Within PET-OMAD-S (machine-learned potential), a neutral Ru vacancy in MgRu2Sn2 (space group P4/mbm) (30-atom cell, from the pure elements) is found to have an E$_{f}$ of 0.32 eV.
Within MS-B86bl, Vac$_\text{P}^{0}$ (site 5 of 7) in Al$_{2}$Ga$_{6}$P$_{7}$Sb (space group P1) (32-atom simulation cell, with respect to the elemental phases) (remark: doubtful: it includes the strain energy of another functional's geometry) is found to have an E$_{f}$ of 3.29 eV.
Within SevenNet-l3i5 (machine-learned potential), Vac$_\text{Pb}^{0}$ (next to 3 S and 3 Se) in Pb$_{3}$SSe$_{2}$ (space group P2$_{1}$/m) (24-atom simulation cell, with respect to the elemental phases) is found to have an E$_{f}$ of 1.62 eV.
Vac$_\text{W}^{0}$ (next to 1 Ge and 9 Si) in W$_{3}$GeSi$_{5}$ (space group Fmm2) (27-atom simulation cell, with respect to the elemental phases) was studied in hybrid DFT (HSE06) (remark: doubtful: it includes the strain energy of another functional's geometry), where its E$_{f}$ equals 3.53 eV.
Vac$_\text{Si}^{0}$ in AlHf$_{2}$Si$_{2}$ (space group Immm) (30-atom simulation cell, with respect to the elemental phases) was studied in r2SCAN+SOC (remark: doubtful: it includes the strain energy of another functional's geometry), where its E$_{f}$ equals 1.38 eV.
Vac$_\text{Bi}^{0}$ in BiLiCs$_{2}$ (space group Cmcm) (32-atom simulation cell, with respect to the elemental phases) was studied in DFT (r2SCAN), where its E$_{f}$ equals 3.29 eV.
A neutral O interstitial in CrZnSF5 (space group P1) (32-atom cell, from the pure elements) was studied in hybrid DFT (HSE06), where its E$_{f}$ equals -1.82 eV.
Fe$_\text{Si}^{0}$ in Fe$_{3}$Si (space group P4/mmm) (32-atom host supercell, Fe-rich regime) was studied in DFT (r2SCAN) (remark: doubtful: it includes the strain energy of another functional's geometry), where its E$_{f}$ equals -0.05 eV.
Within DFT (r2SCAN), Vac$_\text{La}^{0}$ in In$_{3}$Pt$_{2}$La$_{3}$ (space group P$\bar{6}$2m) (24-atom simulation cell, with respect to the elemental phases) is found to have an E$_{f}$ of 3.56 eV.
Within DFT (PBEsol), a neutral Be vacancy in BeGaAlSe4 (space group I-4) (56-atom cell, from the pure elements) is found to have an E$_{f}$ of 2.93 eV.
Within hybrid DFT (HSE06), a neutral Zn interstitial in NiZnGa (space group Pmmm) (36-atom cell, from the pure elements) (remark: doubtful: it includes the strain energy of another functional's geometry) is found to have an E$_{f}$ of 0.54 eV.
A neutral Rh vacancy in Mg2HfZrRh4 (space group P4/mmm) (32-atom cell, from the pure elements) was studied in hybrid DFT (HSE06) (remark: doubtful: it includes the strain energy of another functional's geometry), where its E$_{f}$ equals 3.15 eV.
Vac$_\text{Al}^{0}$ (6-fold site) in Al$_{5}$GaSrBa$_{4}$ (space group P$\bar{6}$m2) (33-atom simulation cell, with respect to the elemental phases) was studied in BEEF-vdW (remark: doubtful: it includes the strain energy of another functional's geometry), where its E$_{f}$ equals 1.49 eV.
Within DFT (PBEsol), Vac$_\text{Ta}^{0}$ in TaTiHf$_{2}$N (space group P4/mmm) (40-atom simulation cell, with respect to the elemental phases) is found to have an E$_{f}$ of 1.80 eV.
A neutral Sc vacancy in YScAgCu (space group P4mm) (32-atom cell, from the pure elements) was studied in DFT-LDA (remark: doubtful: it includes the strain energy of another functional's geometry), where its E$_{f}$ equals 1.65 eV.
S$_\text{i}^{0}$ in LaSF (space group P6$_{3}$/mmc) (24-atom simulation cell, with respect to the elemental phases) was studied in SevenNet-0 (machine-learned potential), where its E$_{f}$ equals 1.08 eV.
Within DFT (r2SCAN), a neutral Ni vacancy in PdNi2Se2 (space group C2/m) (40-atom cell, from the pure elements) is found to have an E$_{f}$ of 0.47 eV.
Vac$_\text{Pd}^{0}$ in CuPd$_{2}$Hf (space group P4/mmm) (32-atom simulation cell, with respect to the elemental phases) was studied in MACE-MPA-0 (machine-learned potential), where its E$_{f}$ equals 2.35 eV.
A neutral Zr vacancy in Hf3ZrN4 (space group P-6m2) (32-atom cell, from the pure elements) was studied in BEEF-vdW (remark: doubtful: it includes the strain energy of another functional's geometry), where its E$_{f}$ equals 3.58 eV.
Within DFT (r2SCAN), a neutral Pd vacancy (next to 10 Mg) in SrMg9Pd3 (space group P-1) (26-atom cell, from the pure elements) (remark: doubtful: it includes the strain energy of another functional's geometry) is found to have an E$_{f}$ of 2.45 eV.
A neutral Cu interstitial in CuSO4 (space group Pnma) (48-atom cell, from the pure elements) was studied in r2SCAN+D3(BJ)-ATM (remark: not the ground state; doubtful: it includes the strain energy of another functional's geometry), where its E$_{f}$ equals 0.66 eV.
A neutral Fe-on-Ni antisite in FeCoNi2 (space group P4/mmm) (32-atom cell, from the pure elements) was studied in PET-OMat-S (machine-learned potential), where its E$_{f}$ equals 0.33 eV.
Within MACE-MPA-0 (machine-learned potential), Vac$_\text{Se}^{0}$ (site 3 of 4) in In$_{5}$CuSe$_{8}$ (space group C2) (28-atom simulation cell, with respect to the elemental phases) is found to have an E$_{f}$ of 1.61 eV.
Ag$_\text{i}^{0}$ in AlIn$_{3}$Ag$_{4}$Sr$_{2}$ (space group P$\bar{4}$m2) (30-atom simulation cell, with respect to the elemental phases) was studied in DFT (r2SCAN), where its E$_{f}$ equals 1.05 eV.